Calculated properties

Within r2SCAN+rVV10, the reaction Si-O + H2 → Si-H + H-O of one molecule with one Si-O bond in a-Hf2Si2O5N2 (at the bond with the lowest-energy activated complex found) (remark: barely checked against measurements; a learned potential made the glass; probably about 0.2 eV too low, to judge by coupled cluster on molecules; the search is unsure in glasses with a metal; the attacked bond doesn't fully break; a higher saddle may lie on the way; includes the molecule's move from another atom, where it may react more easily) is found to have an E_a (from the molecule's lowest state next to the bond) of 0.79 eV. Within HSE06 on r2SCAN geometries, an O atom (bonded to 1 In and 3 Zn; 2.61 Å from the defect) at interstitial H (charge -1; as H on metal; nearest metals Zn at 1.6 Å, Zn at 2.4 Å, Zn at 2.4 Å, Zn at 2.7 Å and Zn at 3.2 Å) in In-Zn-O in the amorphous phase (In:Zn at. ratio 1:3) (remark: such values missed their lab check; a learned potential made the glass; usually not the lowest form at this charge; includes a lasting rearrangement of the glass; the sign means little, as η is near 1) is found to have a ¹⁷O quadrupole coupling constant (C_Q) of -1.96 MHz. gaseous ZnH(OMe) (name: hydrido(methoxo)zinc) was studied in G0W0@ωB97X-D3(BJ)//ωB97X-D3(BJ) (remark: not checked against measurements), where its binding energy of occupied level 8, counted from the highest, with levels of like energy grouped equals 17.8 eV, its binding energy of occupied level 9, counted from the highest, with levels of like energy grouped equals 21.8 eV and its binding energy of occupied level 10, counted from the highest, with levels of like energy grouped equals 29.8 eV. Within RPBE//rev-vdW-DF2, CH3OH* → CH2OH* + H* on Ru(0001) with 1.3 2,3-dimethylbutadiene molecules per nm² preadsorbed (1.59 nm² cell, dmbd: 2,3-dimethylbutadiene) is found to have an E_a from the adsorbed reactant of 0.95 eV and an E_TS − E(separately adsorbed products) of 0.87 eV. Within r2SCAN+rVV10, a single Cu adatom on 1 ML pseudomorphic Cu/Pt(111) (remark: this method missed its lab check on metal adatoms; the program warned about an electronic state; the added element's arrangement is assumed) is found to have an energy of adsorption from the free atom (negative for stable adsorption) of -3.329 eV. Within HSE06 ΔSCF on r2SCAN+rVV10 geometries, a surface Al atom (bonded to 4 O, and to O of the adsorbate; 1.1 Å below the adsorbate-free surface's top heavy atom) beside intact adsorbed MeOH on clean a-Al2O3 slab (surface coverage 0.90 nm⁻²) (remark: one small patch, and a learned potential made the glass; its calibration, in a metal, may not carry over; at best metastable, as a reacted form is lower) is found to have an Al 2p3/2 core ionization energy (relative to the vacuum level of the surface with no adsorbate, calibrated using one experimental peak) of 80.39 eV. Within HISS, C on O's site with added H near the interface of amorphous HfO2 on amorphous InGa3Zn2O8 (1.9 Å into the amorphous InGa3Zn2O8 from interface 1) (remark: one site in one model; shallow levels aren't counted; the passivant doesn't stay bonded at the defect; includes a wider rearrangement of the stack; its depth differs with its charge) is found to have an equilibrium trap charge state with E_F at E_v of a-InGa3Zn2O8 of 7 e and a most stable charge state when E_F lies at the CBM of a-InGa3Zn2O8 of 5 e. Within rev-vdW-DF2//r2SCAN+rVV10, the reaction OH* + tBuOH → OtBu* + H2O (surface group's replacement) on α-cristobalite SiO2(101) with a single-silanol density of 4.9 nm⁻² (cell area 1.63 nm²) (remark: not checked against measurements) is found to have an initial-state adsorption energy ΔE_ads (negative if energetically favourable) of -0.90 eV, a ΔE_rxn (separated reactants → separated products) of -0.15 eV, an E_rxn at the preferred site among those considered (non-interacting reactants to non-interacting products) of -0.20 eV, an energy of reaction with all products still adsorbed, relative to the isolated reactants of -0.73 eV and an energy cost of releasing the product molecule from the surface into the gas phase of 0.58 eV. Within PBEsol, Hf on Ta's site in Ta (Im-3m) (remark: this method missed its lab check) is found to have a ΔE_f at a hydrostatic volume change ΔV/V_0 = -1.5% of 59 meV, a ΔE_f at a hydrostatic volume change ΔV/V_0 = +1.5% of -60 meV, an E_f(ε) − E_f(0) for biaxial strain ε = -2% in the (110) plane of 73 meV, an E_f(ε) − E_f(0) for biaxial strain ε = +2% in the (110) plane of -79 meV, a ΔE^f (σ ∥ [100], ε = -1%) of 10 meV and a ΔE^f (σ ∥ [100], ε = +1%) of -11 meV. gaseous BCl3(PH3) (name: trichloro(phosphine)boron) was studied in G0W0@ωB97X-D3(BJ)//ωB97X-D3(BJ), where its binding energy of occupied level 7, counted from the highest, with levels of like energy grouped equals 17.3 eV. Within r2SCAN+rVV10, La:ZrO2 in the antipolar Pbca phase, 6.25 cation% La, with compensating V_O on 1.56% of O sites (film constrained in plane to the (111) net of the polar phase, biaxially strained by +3%, own lowest-energy orientation, alloy modeled by one Zr30La2O63 SQS) is found to have a cell volume normalised by the number of cation sites of 35.49 Å³ and an average in-plane stress (positive = tensile, negative = compressive) of 8.0 GPa. Within LAK on r2SCAN geometries, an In atom (bonded to 6 O at 2.08 to 2.44 Å) (the lower in coupling of 2 such) in In-Ga-O in the amorphous phase (In:Ga at. ratio 2:1) (undefected host, quenched structure no. 6) (remark: such values missed their lab check, which had only other elements; a learned potential made the glass) is found to have a nuclear quadrupole interaction constant C_Q(¹¹⁵In) of 242 MHz. the gas-phase dipolar dissociation P(CF3)2 + e⁻ → P(CF3)⁺ (rearranged) + CF3⁻ + e⁻ was studied in CCSD(T)//ωB97X-D3(BJ) (remark: not checked against measurements), where its thermochemical threshold at 0 K equals 9.28 eV. Y on Zr's site next to a vacancy of O in HfZrO4 (Pc) (on the O site with 1 Hf + 2 Zr neighbours at a mean 2.11 Å, net spin 0 μB at charge +1 and 1 μB at charge 0) was studied in HSE06, where its ΔQ (+1/0) equals 3.05 amu^½ Å and its peak atomic displacement for the +1/0 charge-state pair equals 0.24 Å. Within one-shot HSE06 on r2SCAN+rVV10 orbitals and geometries, a slab model of the monoclinic HfO2 (111) surface (P21/c, free-standing, 6 cation layers) (bare, doped with 1 Al for Hf and 1 interstitial H per 49 Å² cell, dopants in the middle layers) (remark: not checked against measurements; the k-mesh can miss a band edge) is found to have an IP (surface with the higher vacuum level) of 7.91 eV, an ionisation energy I measured to the lower of the slab's two vacuum levels of 7.72 eV, an electron affinity (E_vac − E_C), higher-E_vac face of 2.29 eV, an electron affinity χ at the face with the lower vacuum level of 2.09 eV and a calculated E_gap (counting any surface states) of 5.62 eV. Within DD-PBE0 on r2SCAN geometries, an interstitial Mo atom in normal-density a-SiO2 generated by bond switching (charge +3, Fermi level at the gap centre, ⟨lowest-energy site⟩ averaged over the simulation cells) (remark: not checked against measurements; the glass is a bond-switching model) is found to have a solution energy referenced to the isolated Mo atom of 1.27 eV. Within HSE06-D3(BJ)//r2SCAN+rVV10, a neutral Se atom on As's site in clean (2×2)-reconstructed GaAs(111)B surface (1.66 nm² supercell) (remark: r2SCAN+rVV10 missed its lab check; the dopant has lost some of that site's bonds) is found to have a segregation energy from the fifth atomic layer to an adatom's place (negative if favourable) of -0.27 eV. The reaction Sr-O + NH3 → Sr-NH2 + H-O of one molecule with one Sr-O bond in a-SrTiO3 (lowest among the bonds of this kind examined) was studied in rev-vdW-DF2 on r2SCAN+rVV10 geometries (remark: the same calculation in r2SCAN+rVV10 missed its lab check on reaction energies; a learned potential made the glass; the search is unsure in glasses with a metal; the attacked bond doesn't fully break), where its energy change on reaction, starting from the free gas and the gas-free glass (negative when favoured) equals 0.29 eV. Within HSE06, Hf0.5Zr0.5O2:(Zn,W) in the polar Pca2₁ phase, on 6.25% and 6.25% of cation sites respectively (unstressed, disorder represented by a single Hf14Zr14Zn2W2O64 quasirandom cell) (remark: not checked against measurements) is found to have a cell parameter a of 5.258 Å, a b-axis lattice constant of 5.025 Å and a lattice parameter c of 5.063 Å. the gas-phase dissociation LaH(NEtMe)2⁻ → La(NEtMe)2⁻ + H was studied in ωB97M-V//ωB97X-D3(BJ) (remark: not checked against measurements), where its ΔE_diss(0 K) equals 2.76 eV. a freestanding (100)-oriented HfO2 thin film 6 cation layers thick, cut from the ferroelectric orthorhombic Pca2_1 phase (bulk P along [001], NH-substituted surfaces (2 O replaced per 25 Å² on each)) was studied in LDA on r2SCAN+rVV10 geometries (remark: not checked against measurements; the bare film is only metastable), where its energy of reaction of the bare film with NH3 to release H2O, per O replaced by NH (exothermic if negative) equals 0.924 eV. A chlorine atom occupying a carbon lattice site complexed with a scandium atom occupying a silicon lattice site in 4H-SiC (4H polytype, charge +1, spin 1/2, on the quasi-cubic site of C and the quasi-cubic site of Si, about Cs symmetry, nucleus: C with 4 Si at 1.87 to 1.89 Å, 3.1 Å from the atom with the most spin) was studied in HSE06, where its isotropic ¹³C hyperfine coupling constant equals 29.6 MHz, its ¹³C anisotropic hyperfine parameter b (A∥ = a + 2b) equals 1.50 MHz, its Voronoi spin population of the atom equals 0.028 electrons, its net s-electron spin within the atom's projector augmented-wave sphere equals 0.004 electrons and its spin-up minus spin-down p occupation in the atom's PAW sphere equals 0.005 electrons. Within PBEsol, perovskite SrTiO3 with 2 Na for Sr and 2 Nb for Ti in 8 formula units (one quasi-random cell, stress-free, space group P1, pseudocubic axes a ≤ b ≤ c) (remark: the same calculation in PBEsol on the r2SCAN+rVV10 structure missed its lab check; functionals give different space groups) is found to have an optical dielectric constant along the a axis of 6.02, a b-axis optical permittivity of 5.81 and an optical dielectric constant along the c axis of 5.98. Within r2SCAN+rVV10, a shorted metal-insulator-metal capacitor with RuAl(110) electrodes and a wurtzite AlN(0001) dielectric (8 cation planes thick, CsCl-type RuAl strained to fit the film, abrupt single-domain model, polarized from bottom to top, with one N vacancy in the outermost layer at the bottom interface, one per 83 Å², neutral cell) (remark: not checked against measurements; the electrode is strained by up to 6.2%; an electrode reconstructed) is found to have a vacancy–Ru NN distance in the optimized structure of 1.70 Å, a vacancy–N NN distance in the optimized structure of 2.88 Å and a vacancy–Al NN distance in the optimized structure of 1.72 Å.